Calculated properties

| compound | symmetry | theory | bulk modulus K [GPa] |
|---|---|---|---|
| Cs7In7Al2S16 | P1 | r2SCAN+rVV10 | 27 |
| Ba2BiInSe5 | Pnma | r2SCAN+rVV10 | 33 |